Simulation summary

| crystal | space group | case | theory | remark | magnetic moment per atom [μ_B/atom] |
|---|---|---|---|---|---|
| MoBiO4 | Pnc2 | (010) surface, 8.1 Å film | HSE06 | - | 0.17 |
| Ba6 N6 O1 Os1 Ru1 | R3, #146 | - | EV93 | doubtful: the run may have ended in a false, metastable or unconverged electronic or spin state | 0.07 |
| Cl6 In1 Mg1 V1(11-20) slab | P312, #149 | slab thickness = 6.3 Å | r2SCAN | - | 0.22 |
| L12 CrNi$_3$ | - | - | vdW-DF2 | - | 0.55 |
| V3Mn2Co | P4/mmm | - | optPBE-vdW | - | 0.25 |
| Co2 Sb2 Sr1(101) slab | I4/mmm, #139 | slab thickness = 8.0 Å | PBEsol | - | 0.07 |
| Al1 Pt1 U1(10-10) slab | P-62m, #189 | slab thickness = 17.8 Å | LDA | - | 0.69 |
| Co2 La1(11-20) slab | P6/mmm, #191 | slab thickness = 9.7 Å | HSE06 | doubtful: the cells may be in different spin or electronic states, so their differences needn't come from the stated change | 0.86 |
| CuFeSb | P4/nmm | (100) surface, 9.6 Å film | r2SCAN+rVV10 | - | 0.95 |
| Cl6 Mn1 Sn1 Tl2 | R-3, #148 | - | HISS | not the ground state | 0.50 |
| K1 O5 Ru1 Sr2(010) slab | Immm, #71 | slab thickness = 9.1 Å | PBEsol | not the ground state | 0.16 |
| Co2 In1 Ta1(110) slab | Fm-3m, #225 | slab thickness = 6.4 Å | r2SCAN | - | 0.53 |